{"formula": "Mo5RuPtAl", "sg": "#25", "case": "Ag on the Pt site, 1/4 substitution", "xc": "r²SCAN", "lattice constant a [Å]": 4.921, "unit-cell parameter b [Å]": 4.955, "length of lattice vector c [Å]": 4.969, "average of the 12 shortest interatomic distances from the doping site [Å]": 2.804, "ΔV/V (per-atom volumes) [%]": 0.296}
{"formula": "La2CuSi", "sg": "#160", "xc": "r²SCAN", "lattice constant a [Å]": 4.213, "length of lattice vector c [Å]": 18.55}
{"formula": "MoRu2Ni2", "sg": "#107", "case": "W on the Mo site, 1/5 substitution", "xc": "r²SCAN", "lattice constant a [Å]": 2.633, "length of lattice vector c [Å]": 18.40, "average of the 12 shortest interatomic distances from the doping site [Å]": 2.671, "ΔV/V (per-atom volumes) [%]": 0.136}
{"formula": "Sc6Ga2N", "sg": "#225", "case": "Zn on the Ga site, 1/8 substitution", "xc": "r²SCAN", "lattice constant a [Å]": 8.776, "average of the 12 shortest interatomic distances from the doping site [Å]": 3.102, "ΔV/V (per-atom volumes) [%]": 0.023}
{"formula": "RaSb2O6", "sg": "#162", "case": "Ge on the Sb site, 1/12 substitution", "xc": "r²SCAN", "lattice constant a [Å]": 5.322, "length of lattice vector c [Å]": 5.966, "average of the 6 shortest interatomic distances from the doping site [Å]": 1.904, "ΔV/V (per-atom volumes) [%]": -1.044}
{"formula": "Ga3Al4N7", "sg": "C2/m", "case": "Pb substituting for Al (site 2 of 2), 1 in 16", "xc": "r²SCAN", "lattice constant a [Å]": 9.312, "unit-cell parameter b [Å]": 4.174, "length of lattice vector c [Å]": 6.585, "average of the 6 shortest interatomic distances from the doping site [Å]": 2.270, "ΔV/V (per-atom volumes) [%]": 3.512}
{"formula": "Cs2SnCl2At2", "sg": "#139", "case": "Br on the Cl site, 1/10 substitution", "xc": "HSE", "lattice constant a [Å]": 5.695, "length of lattice vector c [Å]": 19.67, "average of the 2 shortest interatomic distances from the doping site [Å]": 2.948, "ΔV/V (per-atom volumes) [%]": 0.779}
{"formula": "L12 Pt3In", "sg": "#221", "case": "Sb on the In site, 1/8 substitution", "xc": "r²SCAN", "lattice constant a [Å]": 4.017, "average of the 12 shortest interatomic distances from the doping site [Å]": 2.844, "ΔV/V (per-atom volumes) [%]": 0.185}
{"formula": "Pb8SSe6Te", "sg": "#65", "case": "P on the Se site (site 2 of 2), 1/12 substitution", "xc": "r²SCAN", "lattice constant a [Å]": 8.704, "unit-cell parameter b [Å]": 24.79, "length of lattice vector c [Å]": 4.353, "average of the 6 shortest interatomic distances from the doping site [Å]": 2.943, "ΔV/V (per-atom volumes) [%]": -1.283}
{"formula": "TaNbWAl9", "sg": "Fmm2", "xc": "r²SCAN", "lattice constant a [Å]": 5.403, "unit-cell parameter b [Å]": 8.439, "length of lattice vector c [Å]": 16.21}
{"formula": "LuScO3", "sg": "#194", "case": "La on the Sc site, 1/6 substitution", "xc": "HSE", "lattice constant a [Å]": 3.564, "length of lattice vector c [Å]": 12.53, "average of the 5 shortest interatomic distances from the doping site [Å]": 2.279, "ΔV/V (per-atom volumes) [%]": 3.982}
{"formula": "Li6Ta6O17N", "sg": "#1", "xc": "HSE", "lattice constant a [Å]": 6.568, "unit-cell parameter b [Å]": 7.469, "length of lattice vector c [Å]": 8.190}
{"formula": "MnN", "sg": "#139", "case": "P on the N site, 1/16 substitution", "xc": "GGA-PBEsol", "lattice constant a [Å]": 2.940, "length of lattice vector c [Å]": 4.091, "average of the 6 shortest interatomic distances from the doping site [Å]": 2.221, "ΔV/V (per-atom volumes) [%]": 3.943}
{"formula": "full-Heusler FeCo2Ge", "case": "Pt on the Co site, 1/16 substitution", "xc": "r²SCAN", "lattice constant a [Å]": 5.751, "average of the 8 shortest interatomic distances from the doping site [Å]": 2.574, "ΔV/V (per-atom volumes) [%]": 2.495}
{"formula": "Pb4Sn2S3Se3", "sg": "#25", "case": "Ga on the Sn site (next to 4 S and 2 Se), 1/4 substitution", "xc": "r²SCAN", "lattice constant a [Å]": 4.288, "unit-cell parameter b [Å]": 5.958, "average of the 6 shortest interatomic distances from the doping site [Å]": 2.933, "ΔV/V (per-atom volumes) [%]": -1.006}
{"formula": "Au3Ag3Al2", "sg": "#189", "xc": "r²SCAN", "lattice constant a [Å]": 7.325, "length of lattice vector c [Å]": 2.906}